r2SCAN ΔSCF on r2SCAN+rVV10 geometries run on Si(110), with one H on each top Si atom, surface Si atom (bonded to H and 2 Si, and to O of the adsorbate; 1.3 Å above the adsorbate-free surface's top heavy atom) beside reacted H2O2 (split into 2 × OH (on Si)), coverage 0.80 per nm² (remark: other products may be lower) finished: Si 2p3/2 BE (vs. E_vac of the adsorbate-free surface, one-point calibration to experiment) = 105.27 eV, E_B(Si 2p3/2) − E_B(substrate Si 2p3/2) = 1.39 eV, Si 2p3/2 CLS in the initial-state approximation, relative to the substrate peak = 0.59 eV, Si 2p3/2 final-state shift vs. the substrate line = 0.80 eV
PBEsol on rescaled r2SCAN geometries run on Ti2AlC (space group P6_3/mmc), bound He–vacancy pair, with the vacancy on the Ti site,, He adjacent to 3 Ti, after one Al hops from its regular site into the Ti vacancy (remark: not checked against measurements; the lone vacancy reconstructs, with one Al atom moved from its own site to a site of Ti) finished: interstitial He–vacancy binding energy without zero-point correction (positive = attractive) = 1.83 eV, trapping energy of interstitial helium at the vacancy (positive if trapping is favourable, including r2SCAN zero-point energy) = 1.85 eV
PBEsol on HSE06 geometries run on baddeleyite (ZrO2), technetium incorporated on the zirconium sublattice, charge -3, spin 1, about C1 symmetry, nucleus: Zr with 7 O at 2.05 to 2.29 Å, 3.19 Å from the atom with the most spin (remark: hardly checked against measurements for such a metal; this charge is never the stable one; the ground state is unsure; the isotropic part is numerically unsure by about 3 MHz; the isotropic part lacks core polarization) finished: ⁹¹Zr isotropic hyperfine coupling constant = -7.80 MHz
r²SCAN run on hexagonal BN, silicon incorporated on the boron sublattice next to oxygen incorporated on the nitrogen sublattice, experimental lattice constants, q = -2 finished: net atomic charge from Bader analysis for one N atom 3.6 Å from the center of the defect = -2.20 e, net atomic charge from Bader analysis for one N atom 3.7 Å from the center of the defect = -2.21 e, net atomic charge from Bader analysis for one N atom 3.8 Å from the center of the defect = -2.20 e, average partial charge from Bader analysis of 2 nitrogen atoms 3.9 Å away from the defect center = -2.21 e
PBE0-D3(BJ)//ωB97X-D3(BJ) run on intermediate of the gas-phase ligand exchange Co(Me-amd)2 + AlCl3 → Co(Me-amd)Cl + Al(Me-amd)Cl2, quartet, with both the old and the new bonds; Me-amd: N,N'-dimethylacetamidinate (remark: not checked against measurements) finished: H_rel (298 K, separated reactants as zero) = -229.5 kJ/mol
RPBE//r2SCAN+rVV10 run on H/InN(0001), with the reaction site excluded from the H coverage, reaction SiH3* + H* → SiH4(g) (recombinative desorption) at two neighbouring top atoms (In-SiH3 and In-H), fractional H surface coverage 0.75, slab supercell with 1.30 nm² surface area per side (remark: not checked against measurements) finished: reaction energy to the separated products = 0.50 eV
r²SCAN run on near-interfacial O_i defect in an a-Al2O3/a-InGaZnO4 stack, on the a-InGaZnO4 side, 4.4 Å from interface 1, bonds: 2 O at charge +2, 2 Ga and 1 Zn at charge -2 (remark: one site in one model; a metastable level in HSE06; the glass itself may hold the carrier; the defect moves or rebonds away from this site; not converged with the cell's size; the same calculation in HSE06 missed its lab check) finished: thermodynamic charge-state transition energy (0/-1) measured from the valence band top of amorphous InGaZnO4 = 0.79 eV
HSE06 on r2SCAN geometries run on amorphous In-Ga-Zn oxide (In:Ga:Zn = 2:3:1), Ga atom (bonded to 4 O; 3.09 Å from the defect) at interstitial H (charge -1; as H on metal; nearest metals Zn at 1.6 Å, Zn at 1.8 Å, In at 2.6 Å, Ga at 3.1 Å and Ga at 3.4 Å) (remark: such values missed their lab check; a learned potential made the glass; usually not the lowest form at this charge; includes a lasting rearrangement of the glass) finished: C_Q (e²qQ/h) of ⁷¹Ga = 19.6 MHz